Within TM, MnAlB (P2/m) is found to have an electronic density of states near the Fermi level (within about 0.4 eV) of 0.471 states/eV per atom.